| crystal | space group | case | theory | remark | core-level O 1s binding-energy shift (relative to the same site in the perfect crystal) [eV] | core-level O 1s binding-energy shift (relative to the mean over O's sites in the perfect crystal) [eV] |
|---|---|---|---|---|---|---|
| InGaZnO<sub>4</sub> | No. 10 | Zn vacancy complexed with an interstitial H atom, Ga and Zn ordered in rows, charge -1, atom: O with 1 H at 0.98 Å and 3 In at 2.22 to 2.23 Å, 1.0 Å from the defect | PBEsol ΔSCF on r2SCAN geometries | such values missed their lab check | 1.22 | 0.99 |